Calculated properties

bare Mo(110) versus α-cristobalite SiO2(101) with 4.9 Cl per nm², initial uptake of Mo(CO)6 with no inhibitor, P_prec = 10 Pa by transition-state theory on optB88-vdW//r2SCAN+rVV10 (no better than guessing on published processes) (remark: r2SCAN+rVV10 missed its lab check on sticking probabilities; first steps on ideal surfaces, not a film's selectivity; this approach missed its lab check on selectivity; uptake on Mo(110) may be too high) → log10 of the uptake rate on Mo(110) over that on chlorinated cristobalite (150 °C) 14.1, log10 of the uptake rate on Mo(110) over that on chlorinated cristobalite (250 °C) 12.0, log10 of the uptake rate on Mo(110) over that on chlorinated cristobalite (350 °C) 10.5
silicon-rich hydrogenated amorphous silicon nitride (SiN:H) with 13% H (modelled as Si52N56H16), reaction Si-H + HF → Si-F + H2 of one molecule with one Si-H bond, at one 1.47 Å bond picked for a low transition state, with the attacked Si bonded to 1 H and 3 N, and the leaving H to 1 Si, before the molecule comes by r2SCAN+rVV10 (remark: the glass is a bond-switching model) → q_Bader(attacked Si) 2.99 e, partial charge (Bader) on the leaving H -0.66 e
an adlayer of NH3 on Al/Ir-terminated IrAl(110), 1.02 nm² cell by RPBE//rev-vdW-DF2 (remark: not checked against measurements) → mean adsorption energy per adsorbate at 1.0 per nm² (negative values mean binding) -0.53 eV, mean adsorption energy per adsorbate at 2.0 per nm² (negative values mean binding) -0.43 eV, mean adsorption energy per adsorbate at 2.9 per nm² (negative values mean binding) -0.34 eV, mean adsorption energy per adsorbate at 3.9 per nm² (negative values mean binding) -0.28 eV, mean adsorption energy per adsorbate at 4.9 per nm² (negative values mean binding) -0.17 eV, mean adsorption energy per adsorbate at 5.9 per nm² (negative values mean binding) -0.07 eV
amorphous SiO2 with 4.1 Si-CH3 per nm², etch step (*O)2Si(CH3)2 + H2O(g) → (*O)2Si(CH3)(OH) + CH4(g) (H2O replacing CH3), at the Si that starts bonded to O at 1.64, O at 1.65, C at 1.84 and C at 1.85 Å, whose 1.85 Å bond breaks, 1.45 nm² cell by r2SCAN+rVV10 (remark: one patch of a glass that a learned potential made; one site of one small amorphous model; charges from the smooth valence density) → Bader charge of the reacting Si atom at the transition state 3.05 e, Bader charge of the reacting C atom at the transition state -0.64 e, Bader charge of the reacting O atom at the transition state -1.38 e, Bader charge of the reacting H atom at the transition state 0.46 e
AlN(10-10) surface with every topmost Al capped by one NH2 and every topmost N by one H, N atom (in H4HfN2; bonded to 2 H and Hf; accepting an H bond from N; one of 2 alike) of the adsorbed product of the step N-H* + N-Hf(NH2)3* → (N)2Hf(NH2)2* + NH3 (earlier: HfCl4 binds at N-H and loses Cl as HCl, then NH3 replaces the grafted group's Cl with NH2, releasing HCl (three times)), surface coverage 1.08 nm⁻² by r2SCAN on r2SCAN+rVV10 geometries (remark: the product may have lower forms) → Bader effective charge of nitrogen in the ground state -1.41 e, N Bader charge (core-hole state, incl. hole charge) -1.29 e, number of electrons gained by the adsorbate on core-hole formation from Bader analysis, which overestimates the charge transfer 0.25
reaction Rh(acac)(CO)2* → Rh(CH3C(O)CHC(CH2)O)(CO)2* + H* on Rh(111) precovered with 3.8 NH per nm², 1.57 nm² cell, acac: acetylacetonate by RPBE//rev-vdW-DF2 → activation energy (Ea) relative to the adsorbed reactant state 0.60 eV, ETS relative to the gas-phase reactant 0.36 eV, ETS(covered) − ETS(clean), both relative to the gas phase 0.61 eV
gaseous NbO(NH2)3, name: triamidooxoniobium by B2GP-PLYP-D3(BJ)//ωB97X-D3(BJ) (remark: not checked against measurements; a structure keeps a stray imaginary mode) → first adiabatic ionization energy 8.69 eV, adiabatic electron affinity -0.04 eV
reaction Ru(EtCp)2* → Ru(cyclo[C(CHCH3)CHCHCHCH])(EtCp)* + H* on Ru(0001) precovered with 7.5 O per nm², periodic surface cell of 1.59 square nanometres by r2SCAN+rVV10//rev-vdW-DF2 (remark: the same calculation in rev-vdW-DF2 missed its lab check on clean surfaces' barriers; the barrier may be too high, as the path starts above the reactants' lowest state; any barrier to entering the layer is left out) → ETS relative to the gas-phase reactant -0.70 eV
H/Si(001)-(2×1), reaction SiHCl3(g) + H* → SiHCl2* + HCl(g) (exchange with a surface group; the two bonds swap partners) at a surface Ge atom next to Si, 2.36 nm² simulation cell by RPBE//r2SCAN+rVV10 (remark: not checked against measurements) → precursor-state adsorption energy before reaction (negative = bound) 0.24 eV, ΔE_rxn from the separated reactants to the separated products 0.80 eV, energy of the adsorbed products relative to the separated reactants, before desorption 1.14 eV, product desorption energy -0.34 eV
Al2SiO5 glass, one H2 molecule, deepest energy well in a single cell, centered 2.68 Å from the closest atom of the undisturbed matrix, with a closest contact of 2.50 Å between H and O by rev-vdW-DF2 on r2SCAN+rVV10 geometries (remark: not checked against measurements; a learned potential made the glass) → solution energy (relative to the free gas, negative if bound) -0.10 eV
bare Pd(111) surface, O atom (in ClMoO2; bonded to Mo) of the adsorbed product of the step MoO2Cl2 → MoO2Cl* + Cl*, surface coverage 0.95 nm⁻² by RPBE ΔSCF on r2SCAN+rVV10 geometries (remark: not checked against measurements; the product may have lower forms) → ΔEB(O 1s) relative to Mo-bonded O in MoO2Cl2 gas with the surface's pre-adsorption work function added -3.62 eV
gas-phase protolysis Ir(acac)(CO)2 + HCOOH → Ir(HCOO)(CO)2 + Hacac, Hacac: acetylacetone (enol), acac: acetylacetonate by ωB97M-V//ωB97X-D3(BJ) → κ_Eck at 100 °C for the highest-lying TS 1, κ_Eck at 200 °C for the highest-lying TS 1, κ_Eck at 300 °C for the highest-lying TS 1, κ_Eck at 400 °C for the highest-lying TS 1